Relaxed structures from a DFT study of these cases:
- (cyclopentadienyl)tris(dimethylamido)hafnium adsorbed on a full inhibitor layer of octylphosphonic acid (bound by OctPO3H2 + OH* → PC8H18O3* + H2O; 4.1 per nm²) on amorphous SiO2 with 4.1 OH per nm²
- the reaction [C8H17O3P]H* + HfCp(NMe2)3 → [C8H17O3P]Hf(C5H5)(NMe2)2* + HNMe2 (HfCp(NMe2)3 = (cyclopentadienyl)tris(dimethylamido)hafnium) at a full inhibitor layer of octylphosphonic acid (bound by OctPO3H2 + OH* → PC8H18O3* + H2O; 4.1 per nm²) on amorphous SiO2 with 4.1 OH per nm²
- (cyclopentadienyl)tris(dimethylamido)hafnium adsorbed on a full inhibitor layer of octylphosphonic acid (bound by OctPO3H2 + OH* → PC8H18O3* + H2O; 4.1 per nm²), less one molecule per cell, on amorphous SiO2 with 4.1 OH per nm²
- the reaction [C8H17O3P]H* + HfCp(NMe2)3 → [C8H17O3P]Hf(C5H5)(NMe2)2* + HNMe2 (HfCp(NMe2)3 = (cyclopentadienyl)tris(dimethylamido)hafnium) at a full inhibitor layer of octylphosphonic acid (bound by OctPO3H2 + OH* → PC8H18O3* + H2O; 4.1 per nm²), less one molecule per cell, on amorphous SiO2 with 4.1 OH per nm²
- the reaction O-H* + HfCp(NMe2)3 → O-Hf(C5H5)(NMe2)2* + HNMe2 (HfCp(NMe2)3 = (cyclopentadienyl)tris(dimethylamido)hafnium) at a full inhibitor layer of octylphosphonic acid (bound by OctPO3H2 + OH* → PC8H18O3* + H2O; 4.1 per nm²), less one molecule per cell, on amorphous SiO2 with 4.1 OH per nm²

They can include metastable forms and reference structures, such as a clean host or a free molecule. Learned potentials proposed many of the starting structures, and made any amorphous part.

A slab (C51H120HfN3O70P5Si29), relaxed in r2SCAN+rVV10 with the first 34 atoms held:
279
Lattice="12.0481 0 0 -0.1842 12.0409 0 0 0 37.5" pbc="T T F"
H 6.495 8.504 6
H 1.397 2.37 6.221
H 5.891 4.253 6.189
H 11.44 11.547 6.236
O 0.269 11.591 6.618
O 0.771 2.226 6.933
O 8.161 3.645 7.092
H 10.633 4.226 7.212
Si 6.606 3.958 7.436
Si 6.571 8.685 7.449
Si 0.771 0.764 7.654
O 7.192 10.182 7.744
H 2.94 4.14 7.884
Si 9.444 3.98 8.027
O 5.941 2.668 8.148
O 7.549 7.546 8.092
O 5.076 8.57 8.086
O 2.237 0.405 8.21
O 6.488 5.182 8.481
O 9.145 0.083 8.704
O 11.695 0.874 8.784
O 9.067 5.368 8.81
O 3.884 10.753 8.875
O 9.703 2.679 8.951
Si 7.654 6.183 8.968
Si 7.948 10.878 9.001
Si 3.326 0.06 9.347
Si 10.2 1.178 9.301
Si 4.285 9.267 9.312
O 8.806 9.659 9.647
O 2.968 8.441 9.835
O 6.863 11.426 10.101
O 5.329 9.28 10.562
O 2.308 11.819 10.685
Si 3.003 4.289 9.324
O 2.971 5.882 9.473
O 4.473 1.167 9.665
Si 5.364 2.524 9.685
O 4.378 3.757 9.98
O 1.793 3.547 10.109
O 7.334 6.431 10.543
Si 2.832 7.024 10.575
O 10.279 1.081 10.909
O 6.476 2.642 10.894
Si 9.211 9.459 11.199
O 1.374 6.838 11.264
O 10.719 9.959 11.387
O 11.695 3.251 11.472
Si 1.263 3.302 11.622
O 4.124 7.022 11.57
O 8.992 7.965 11.744
Si 7.104 11.451 11.704
O 8.991 3.166 11.776
Si 10.415 2.37 11.895
Si 4.942 8.399 11.908
Si 7.646 7.081 11.991
Si 1.998 0.306 12.121
Si 7.564 2.449 12.097
O 8.242 10.394 12.084
O 7.819 0.855 12.154
O 1.944 1.935 12.208
O 0.309 11.832 12.254
O 6.388 8.006 12.506
O 1.626 4.59 12.555
Si 1.089 6.118 12.695
Si 11.438 10.597 12.677
O 5.846 11.093 12.667
O 3.897 9.218 12.846
O 7.902 6.058 13.2
O 11.595 6.15 13.227
O 0.249 9.358 13.257
O 2.696 11.603 13.269
O 10.706 1.887 13.397
O 7.252 2.796 13.682
O 1.85 7.137 13.723
O 10.367 11.257 13.697
Si 3.273 10.24 13.939
Si 1.063 8.444 14.313
Si 5.876 11.154 14.297
Si 10.401 0.673 14.414
O 4.096 4.616 14.425
O 6.266 0.632 14.696
H 3.184 4.369 14.715
Si 11.055 6.553 14.726
Si 7.893 6.345 14.835
O 9.526 6.946 14.787
O 7.073 10.159 14.808
O 8.863 0.915 14.889
Si 7.453 1.7 14.884
O 6.18 5.874 14.881
O 2.196 9.455 14.878
O 4.492 10.641 14.919
H 9.823 9.366 15.072
H 3.867 7.443 15.33
O -0.061 7.797 15.295
O 1.55 4.132 15.444
P 4.917 5.335 15.553
O 7.413 7.817 15.604
O 11.419 0.636 15.653
O 11.321 5.292 15.735
H 9.246 10.862 15.773
O 8.304 5.142 15.917
P 7.686 9.284 15.944
C 9.379 9.797 15.966
H 11.62 1.483 16.096
C 3.92 6.708 16.136
H 2.907 6.313 16.265
O 7.234 2.239 16.424
P 0.413 4.384 16.352
O 5.197 4.393 16.71
O 11.66 3.095 16.761
H 11.292 9.962 16.801
H 4.914 2.822 17.114
H 10.718 3.342 17.137
H 5.41 7.803 17.206
C 10.303 9.683 17.174
H 3.038 8.952 17.273
O 6.973 9.577 17.275
O 4.983 1.881 17.445
P 8.573 4.949 17.447
C 4.454 7.326 17.422
H 6.756 10.584 17.422
O 6.432 11.985 17.424
H 6.366 4.693 17.541
H 10.393 8.658 17.529
P 6.472 1.417 17.571
H 10.234 6.614 17.565
O 9.427 3.749 17.682
H 1.124 6.222 17.694
H 2.939 4.522 17.853
C 0.888 5.17 17.892
H 9.683 11.604 17.897
H 0.674 11.193 18.013
O 7.178 4.919 18.141
H 4.666 6.532 18.145
H 8.667 7.247 18.088
C 3.513 8.353 18.056
C 9.348 6.393 18.165
C 9.93 10.621 18.314
H 4.738 10.073 18.443
C 2.078 4.447 18.523
H 0.053 0.58 18.628
H 1.854 3.378 18.602
H 0.018 5.151 18.556
H 2.702 7.824 18.573
H 9.154 1.641 18.654
H 9.022 10.26 18.811
H 3.149 0.099 18.86
C 0.199 11.613 18.907
C 4.235 9.295 19.026
C 7.08 1.961 19.156
H 6.989 3.047 19.194
H 11.461 7.439 19.336
H 5.944 8.018 19.294
C 11.051 10.77 19.336
H 2.339 1.504 19.508
C 8.499 1.52 19.519
H 4.557 4.665 19.587
C 9.769 6.161 19.623
H 3.497 9.816 19.644
H 11.419 9.779 19.613
H 10.282 5.197 19.699
C 2.638 0.478 19.751
H 8.499 0.457 19.78
H 6.352 1.557 19.868
C 2.461 4.992 19.893
H 2.509 6.088 19.852
C 5.271 8.616 19.915
H 11.101 2.101 20.039
C 1.214 11.689 20.04
C 10.69 7.275 20.101
H 6.393 10.447 20.077
H 10.124 8.211 20.158
H 8.883 6.089 20.263
H 7.958 8.552 20.347
H 1.52 10.669 20.311
H 10.641 11.2 20.257
H 3.761 3.364 20.449
H 8.958 3.413 20.405
C 3.808 4.457 20.362
H 1.682 4.747 20.626
H 4.783 7.908 20.597
C 9.06 2.354 20.666
C 6.132 9.589 20.712
H 4.473 1.105 20.756
H 0.902 0.051 20.932
C 3.591 0.488 20.939
H 0.986 8.294 20.877
C 10.519 2.045 20.969
H 6.37 5.006 21.214
C 7.414 8.94 21.217
H 3.753 11.517 21.169
H 10.605 1.008 21.316
H 11.939 6.074 21.375
C 11.396 7.025 21.427
H 8.571 10.763 21.407
H 8.457 2.202 21.572
H 1.15 2.456 21.621
H 11.202 3.986 21.606
H 4.201 6.153 21.619
H 5.562 9.998 21.556
C 4.274 5.06 21.678
C 0.329 8.147 21.746
H 3.1 0.872 21.837
H 7.163 8.062 21.827
H 11.82 9.084 21.859
C 11.138 2.968 22.01
C 5.706 4.68 22.026
C 8.307 9.885 22.006
H 5.794 3.586 22.073
H 10.664 6.918 22.238
H 2.771 9.23 22.321
H 9.24 9.402 22.31
C 0.466 2.511 22.479
H 3.602 4.756 22.488
H 8.286 5.395 22.842
H 1.763 6.975 22.826
H 0.388 1.486 22.866
H 10.471 3.036 22.877
H 7.812 10.242 22.913
H 0.78 10.694 22.918
C 1.203 7.907 22.969
H 1.239 4.404 23.152
C 2.182 9.053 23.231
H 5.391 11.315 23.214
H 6.848 1.622 23.271
H 3.125 2.705 23.336
C 6.178 5.285 23.341
H 6.013 6.368 23.312
H 10.248 0.212 23.562
C 1.073 3.398 23.558
C 7.644 4.997 23.633
H 7.828 3.92 23.686
C 1.502 10.349 23.661
H 2.227 11.154 23.8
H 0.572 7.755 23.855
C 6.191 1.24 24.039
H 2.898 8.747 24.002
C 5.343 12.035 24.016
C 2.373 2.836 24.118
H 5.55 4.905 24.156
H 6.989 8.312 24.175
H 5.564 9.359 24.25
H 0.345 3.519 24.37
H 9.745 10.781 24.494
H 2.211 1.856 24.574
H 9.492 2.421 24.563
H 7.967 5.437 24.579
H 0.966 10.21 24.605
C 9.961 11.846 24.582
H 2.804 3.488 24.881
C 6.349 8.899 24.851
H 10.941 11.959 25.072
C 4.603 11.905 25.22
N 9.107 0.477 25.329
C 5.879 1.875 25.264
C 9.412 1.88 25.517
H 5.874 8.181 25.539
H 4 11.056 25.504
H 6.238 2.841 25.59
N 7.118 9.889 25.564
H 8.847 8.672 25.675
Hf 7.069 11.902 25.896
C 5.003 1.027 25.989
H 10.366 2.014 26.05
H 8.641 2.378 26.115
C 8.169 9.236 26.334
H 8.772 9.966 26.882
H 4.591 1.234 26.964
H 7.755 8.528 27.068
N 7.382 0.011 27.936
H 9.326 0.785 28.074
H 5.297 11.189 28.209
C 8.489 0.513 28.718
C 6.106 11.637 28.791
H 8.21 1.4 29.31
H 5.866 0.436 29.365
H 8.665 11.797 29.433
H 6.436 10.882 29.522

A slab (C51H120HfN3O70P5Si29), relaxed in r2SCAN+rVV10 with the first 34 atoms held:
279
Lattice="12.0481 0 0 -0.1842 12.0409 0 0 0 37.5" pbc="T T F"
H 6.495 8.504 6
H 1.397 2.37 6.221
H 5.891 4.253 6.189
H 11.44 11.547 6.236
O 0.269 11.591 6.618
O 0.771 2.226 6.933
O 8.161 3.645 7.092
H 10.633 4.226 7.212
Si 6.606 3.958 7.436
Si 6.571 8.685 7.449
Si 0.771 0.764 7.654
O 7.192 10.182 7.744
H 2.94 4.14 7.884
Si 9.444 3.98 8.027
O 5.941 2.668 8.148
O 7.549 7.546 8.092
O 5.076 8.57 8.086
O 2.237 0.405 8.21
O 6.488 5.182 8.481
O 9.145 0.083 8.704
O 11.695 0.874 8.784
O 9.067 5.368 8.81
O 3.884 10.753 8.875
O 9.703 2.679 8.951
Si 7.654 6.183 8.968
Si 7.948 10.878 9.001
Si 3.326 0.06 9.347
Si 10.2 1.178 9.301
Si 4.285 9.267 9.312
O 8.806 9.659 9.647
O 2.968 8.441 9.835
O 6.863 11.426 10.101
O 5.329 9.28 10.562
O 2.308 11.819 10.685
Si 2.992 4.289 9.327
O 2.941 5.881 9.482
O 4.47 1.171 9.665
Si 5.358 2.53 9.682
O 4.373 3.764 9.976
O 1.791 3.541 10.121
O 7.337 6.435 10.54
Si 2.831 7.026 10.584
O 10.28 1.073 10.905
O 6.472 2.655 10.889
Si 9.218 9.472 11.203
O 1.39 6.852 11.308
O 10.721 9.977 11.424
O 11.702 3.236 11.498
Si 1.271 3.296 11.638
O 4.138 7.015 11.56
O 8.996 3.176 11.744
O 8.997 7.977 11.743
Si 7.111 11.464 11.698
Si 10.408 2.363 11.89
Si 4.95 8.393 11.905
Si 7.656 7.086 11.985
Si 2.007 0.298 12.131
O 7.814 0.871 12.148
Si 7.569 2.468 12.082
O 8.257 10.419 12.083
O 1.957 1.928 12.219
O 0.314 11.835 12.298
O 6.398 8.009 12.502
O 1.629 4.586 12.572
O 5.849 11.093 12.648
Si 1.106 6.117 12.733
Si 11.448 10.594 12.722
O 3.899 9.202 12.844
O 7.917 6.052 13.183
O 11.608 6.15 13.265
O 0.28 9.354 13.265
O 2.72 11.593 13.271
O 10.65 1.86 13.389
O 7.28 2.829 13.668
O 1.863 7.129 13.774
O 10.396 11.225 13.795
Si 3.299 10.23 13.944
Si 1.082 8.451 14.342
Si 5.895 11.194 14.273
Si 10.37 0.674 14.444
O 4.006 4.763 14.545
O 6.218 0.692 14.625
Si 11.053 6.58 14.748
O 6.189 5.84 14.841
Si 7.879 6.358 14.813
O 9.516 6.953 14.788
O 7.187 10.306 14.785
O 8.824 0.896 14.901
Si 7.434 1.719 14.862
H 3.106 4.512 14.879
O 2.224 9.458 14.899
O 4.543 10.612 14.904
O -0.067 7.83 15.315
H 9.845 9.777 15.294
O 7.329 7.875 15.439
O 1.536 4.191 15.49
H 4.267 7.724 15.529
P 4.931 5.439 15.61
O 11.4 0.76 15.666
O 11.315 5.351 15.801
P 7.631 9.307 15.893
O 8.272 5.204 15.965
H 11.574 1.633 16.072
H 3.025 6.692 16.214
C 4.099 6.909 16.238
C 9.356 9.519 16.233
O 7.194 2.252 16.399
P 0.41 4.445 16.412
H 9.719 8.527 16.491
H 11.755 10.724 16.702
O 11.658 3.16 16.829
O 5.201 4.507 16.778
O 6.78 9.58 17.148
H 9.412 11.514 17.087
H 4.949 2.993 17.17
H 10.711 3.418 17.207
C 9.717 10.498 17.347
H 6.548 10.578 17.303
O 6.208 12.007 17.317
P 6.405 1.439 17.536
O 4.968 2.045 17.509
P 8.576 5.025 17.489
H 6.379 4.771 17.625
H 10.219 6.732 17.566
H 4.017 9.39 17.639
C 11.218 10.461 17.617
O 9.445 3.839 17.742
C 4.535 7.287 17.652
H 5.611 7.476 17.665
H 1.191 6.258 17.75
H 2.946 4.503 17.872
C 0.919 5.215 17.95
H 11.515 9.436 17.873
H 8.607 7.35 17.959
H 1.516 12.037 18.029
C 9.309 6.529 18.138
H 2.708 8.321 18.105
O 7.202 4.951 18.221
C 3.787 8.49 18.221
H 4.369 6.428 18.308
H 9.169 10.231 18.258
H 11.4 0.363 18.537
H 9.181 1.279 18.557
C 2.1 4.454 18.563
H 0.056 5.226 18.626
H 1.849 3.391 18.657
C 11.631 11.408 18.734
H 1.543 10.526 18.917
C 1.093 11.527 18.903
C 7.173 1.822 19.104
H 7.33 2.898 19.172
H 8.042 12.003 19.227
C 8.456 1.025 19.337
H 6.236 8.53 19.442
H 3.444 1.233 19.515
H 11.381 7.722 19.452
H 5.675 10.185 19.545
H 4.643 4.839 19.601
C 9.649 6.462 19.628
C 4.105 8.717 19.701
H 11.183 11.068 19.677
H 10.208 5.545 19.841
H 9.901 8.591 19.797
H 6.414 1.552 19.851
C 2.526 5.003 19.92
H 2.537 6.1 19.879
H 10.382 2.844 20.04
C 10.461 7.682 20.05
C 5.532 9.182 19.969
H 3.402 9.443 20.125
H 3.544 11.655 20.105
C 1.663 0.226 20.178
H 1.101 1.169 20.239
H 8.725 6.401 20.215
H 3.935 7.779 20.245
C 3.152 0.527 20.299
H 3.932 3.414 20.314
C 3.906 4.509 20.342
C 9.085 1.266 20.706
H 1.782 4.738 20.681
H 8.922 3.417 20.816
H 9.866 0.511 20.865
C 9.702 2.647 20.878
H 7.999 9.025 21.011
H 1.158 11.672 21.044
H 6.394 5.311 21.228
H 0.336 9.182 21.32
C 5.905 9.188 21.443
H 7.484 10.654 21.395
H 8.335 1.102 21.49
C 10.827 7.708 21.526
H 11.724 4.411 21.555
C 3.517 1.077 21.673
H 4.567 1.372 21.735
C 4.325 5.008 21.718
C 7.352 9.603 21.683
H 10.812 9.84 21.734
H 4.088 6.077 21.801
H 11.491 6.867 21.752
H 2.913 1.956 21.917
H 5.747 8.183 21.857
C 11.496 9.009 21.944
H 6.065 3.748 21.957
C 5.806 4.815 22.013
H 5.232 9.854 22.001
H 9.925 7.557 22.133
H 11.261 2.059 22.232
C 10.455 2.8 22.193
H 10.198 4.919 22.248
C 11.016 4.204 22.37
H 3.333 0.329 22.451
H 3.731 4.509 22.494
H 11.504 11.759 22.692
H 8.25 5.867 22.867
H 9.783 2.57 23.03
H 6.178 0.006 23.127
H 1.635 3.87 23.067
C 7.802 9.396 23.122
H 8.827 9.744 23.275
H 1.494 10.401 23.259
C 6.212 5.36 23.376
H 7.769 8.336 23.392
C 11.901 9.019 23.413
H 8.062 4.247 23.544
H 5.88 6.402 23.458
C 7.711 5.279 23.616
H 0.497 8.154 23.607
C 11.703 4.458 23.707
C 11.782 11.552 23.727
H 11.926 5.527 23.796
H 7.152 9.931 23.821
H 8.725 0.188 23.943
C 6.561 0.705 23.857
H 0.754 2.588 23.893
C 0.942 3.663 23.887
C 0.577 10.29 23.851
H 11.006 8.879 24.034
H 4.162 9.878 24.042
H 0.46 0.383 24.098
H 5.678 4.807 24.157
C 7.902 0.79 24.299
H 10.861 11.463 24.309
H 4.749 1.862 24.445
H 11.003 4.226 24.518
C 5.809 1.676 24.555
H 7.991 5.66 24.602
H 3.806 11.471 24.741
H 1.446 3.92 24.82
H 0.898 10.175 24.89
C 4.075 10.441 24.987
H 5.716 8.386 25.2
C 7.98 1.819 25.269
C 6.685 2.361 25.431
H 3.229 10.005 25.539
H 8.917 10.561 25.512
H 8.872 2.123 25.798
N 5.292 10.382 25.767
H 6.409 3.161 26.101
C 5.61 9.007 26.104
Hf 6.372 12.018 26.327
C 9.095 10.601 26.588
H 4.814 8.553 26.714
H 6.542 8.954 26.667
H 10.032 11.154 26.758
H 9.265 9.566 26.924
N 7.974 11.196 27.284
H 3.706 11.337 27.816
N 5.477 0.661 27.911
H 3.41 0.941 28.285
H 6.895 2.155 28.35
C 4.196 0.176 28.382
H 5.209 2.674 28.541
C 5.9 1.825 28.661
C 8.195 11.168 28.717
H 9.104 11.723 28.998
H 8.327 10.136 29.076
H 7.348 11.603 29.245
H 4.059 11.939 29.446
H 5.957 1.603 29.738

A slab (C40H97O70P5Si29), relaxed in r2SCAN+rVV10 with the first 34 atoms held:
241
Lattice="12.0481 0 0 -0.1842 12.0409 0 0 0 35" pbc="T T F"
H 6.495 8.504 6
H 1.397 2.37 6.221
H 5.891 4.253 6.189
H 11.44 11.547 6.236
O 0.269 11.591 6.618
O 0.771 2.226 6.933
O 8.161 3.645 7.092
H 10.633 4.226 7.212
Si 6.606 3.958 7.436
Si 6.571 8.685 7.449
Si 0.771 0.764 7.654
O 7.192 10.182 7.743
H 2.94 4.14 7.884
Si 9.444 3.98 8.027
O 5.941 2.668 8.147
O 7.549 7.546 8.092
O 5.076 8.57 8.086
O 2.237 0.405 8.21
O 6.488 5.182 8.481
O 9.145 0.083 8.704
O 11.695 0.874 8.784
O 9.067 5.368 8.81
O 3.884 10.753 8.875
O 9.703 2.679 8.951
Si 7.654 6.183 8.968
Si 7.948 10.878 9.001
Si 3.326 0.06 9.346
Si 10.2 1.178 9.301
Si 4.285 9.267 9.312
O 8.806 9.659 9.647
O 2.968 8.441 9.835
O 6.863 11.426 10.101
O 5.329 9.28 10.562
O 2.308 11.819 10.685
Si 2.992 4.29 9.327
O 2.941 5.882 9.484
O 4.47 1.171 9.665
Si 5.358 2.53 9.682
O 4.373 3.764 9.976
O 1.792 3.541 10.121
O 7.337 6.435 10.54
Si 2.831 7.027 10.586
O 10.279 1.072 10.906
O 6.472 2.656 10.888
Si 9.218 9.472 11.203
O 1.389 6.854 11.31
O 10.722 9.976 11.423
O 11.702 3.235 11.497
Si 1.27 3.296 11.638
O 4.138 7.016 11.561
O 8.996 3.175 11.743
O 8.998 7.977 11.742
Si 7.111 11.463 11.699
Si 10.408 2.362 11.889
Si 4.95 8.394 11.906
Si 7.656 7.085 11.985
Si 2.007 0.298 12.131
O 7.814 0.871 12.148
Si 7.569 2.467 12.081
O 8.257 10.418 12.082
O 1.958 1.928 12.218
O 0.313 11.837 12.297
O 6.399 8.009 12.502
O 1.627 4.587 12.571
O 5.852 11.09 12.65
Si 1.104 6.117 12.734
Si 11.448 10.594 12.721
O 3.9 9.203 12.846
O 7.919 6.052 13.183
O 11.606 6.152 13.266
O 0.284 9.357 13.265
O 2.719 11.592 13.271
O 10.65 1.86 13.389
O 7.283 2.831 13.667
O 1.861 7.128 13.776
O 10.395 11.223 13.794
Si 3.299 10.23 13.945
Si 1.082 8.453 14.343
Si 5.896 11.194 14.275
Si 10.37 0.672 14.443
O 3.994 4.788 14.54
O 6.22 0.693 14.621
Si 11.05 6.583 14.748
O 6.187 5.843 14.84
Si 7.878 6.358 14.813
O 9.513 6.956 14.79
O 7.186 10.306 14.792
O 8.825 0.897 14.902
Si 7.435 1.72 14.861
H 3.096 4.531 14.877
O 2.224 9.459 14.901
O 4.542 10.617 14.906
O -0.07 7.834 15.314
H 9.843 9.779 15.305
O 7.328 7.874 15.442
O 1.53 4.196 15.485
H 4.287 7.74 15.55
P 4.927 5.446 15.609
O 11.403 0.755 15.663
O 11.31 5.354 15.803
P 7.628 9.305 15.9
O 8.27 5.199 15.963
H 11.577 1.627 16.071
H 3.034 6.714 16.226
C 9.352 9.521 16.244
C 4.111 6.919 16.251
O 7.192 2.251 16.398
P 0.406 4.447 16.409
H 9.717 8.531 16.505
H 11.745 10.73 16.716
O 11.655 3.16 16.823
O 5.192 4.501 16.767
H 4.935 2.983 17.145
H 9.4 11.519 17.093
H 10.711 3.415 17.203
O 6.774 9.574 17.154
H 6.541 10.572 17.305
O 6.206 12.002 17.303
C 9.707 10.504 17.357
P 6.391 1.434 17.524
O 4.951 2.033 17.477
P 8.569 5.016 17.488
H 6.371 4.759 17.618
H 10.205 6.727 17.569
C 11.207 10.472 17.631
O 9.441 3.833 17.743
C 4.552 7.281 17.669
H 5.628 7.466 17.682
H 4.038 9.386 17.681
H 1.184 6.258 17.751
H 2.945 4.51 17.86
C 0.916 5.214 17.948
H 11.505 9.45 17.896
H 8.59 7.342 17.954
H 1.516 12.017 18.035
C 9.294 6.523 18.138
H 2.729 8.314 18.137
O 7.192 4.934 18.217
H 4.383 6.416 18.315
C 3.808 8.48 18.253
H 9.157 10.238 18.267
H 11.395 0.384 18.531
H 9.146 1.255 18.585
H 1.857 3.391 18.646
C 2.102 4.456 18.554
H 0.055 5.219 18.627
C 11.618 11.428 18.742
C 1.079 11.537 18.92
H 1.518 10.532 18.967
C 7.135 1.815 19.103
H 7.298 2.891 19.173
H 7.989 11.989 19.244
C 8.409 1.009 19.356
H 11.347 7.736 19.443
H 3.483 1.179 19.518
H 6.26 8.487 19.506
H 4.647 4.858 19.578
C 9.628 6.462 19.629
H 5.706 10.146 19.567
C 4.127 8.691 19.735
H 11.162 11.101 19.686
H 6.362 1.549 19.835
H 10.193 5.55 19.846
H 9.864 8.594 19.807
C 2.531 5.004 19.91
H 2.534 6.101 19.872
C 10.433 7.687 20.049
C 5.553 9.154 20.011
H 10.347 2.798 20.052
C 1.65 0.268 20.176
H 1.125 1.235 20.188
H 8.703 6.396 20.213
H 3.423 9.415 20.163
H 3.503 11.611 20.171
C 3.148 0.513 20.32
H 3.951 3.425 20.289
C 3.917 4.519 20.322
H 3.954 7.75 20.271
C 9.029 1.246 20.731
H 1.794 4.732 20.675
H 8.908 3.403 20.838
H 9.793 0.479 20.901
C 9.671 2.616 20.897
H 1.102 11.761 21.055
H 6.389 5.419 21.202
H 8.008 8.92 21.151
H 0.335 9.159 21.269
H 7.533 10.598 21.308
H 8.269 1.096 21.51
H 11.749 4.324 21.536
C 10.816 7.705 21.52
C 5.91 9.199 21.49
C 3.506 1.096 21.682
C 4.341 5.013 21.698
H 11.467 6.849 21.734
C 7.363 9.598 21.724
H 4.57 1.333 21.762
H 6.126 3.808 21.834
H 4.078 6.075 21.797
H 10.844 9.835 21.772
H 2.949 2.017 21.873
H 5.732 8.21 21.935
C 11.523 8.989 21.931
C 5.832 4.858 21.964
H 5.245 9.896 22.018
H 9.921 7.57 22.141
H 11.229 1.992 22.235
C 10.444 2.756 22.202
H 10.25 4.883 22.25
C 11.048 4.144 22.364
H 3.259 0.396 22.485
H 3.771 4.489 22.475
H 8.247 5.959 22.847
H 11.582 11.726 22.822
H 1.671 3.719 23.047
H 9.781 2.546 23.052
H 1.596 10.318 23.125
C 7.774 9.573 23.189
H 8.813 9.882 23.321
H 8.142 4.299 23.425
C 6.239 5.335 23.352
C -0.047 8.957 23.377
H 5.866 6.354 23.505
H 0.577 8.068 23.517
C 7.744 5.307 23.566
H 7.669 8.568 23.607
C 11.764 4.383 23.689
H 0.731 2.466 23.849
H -0.012 5.442 23.761
C 0.74 10.194 23.8
H 7.15 10.245 23.784
C -0.089 11.471 23.815
C 0.966 3.531 23.861
H 11.137 8.83 24.042
H 5.742 4.716 24.108
H 0.687 0.277 24.166
H 11.066 4.192 24.512
H 11.095 11.369 24.478
H 8.024 5.64 24.568
H 1.478 3.747 24.801
H 1.16 10.027 24.796
